DFT results

We ran DFT-LDA on the Mg2ZnO3(001) surface (#139) (d_slab = 19.0 Å) and found that its electron affinity is 2.56 eV. When the (10-10) surface of wurtzite ZnS (P63mc) (6.7 Å film) is calculated with WC, the electron affinity is 3.82 eV. Measurements on ZnS (cubic, F-43m) find an electron affinity of 3.9 eV (298 K).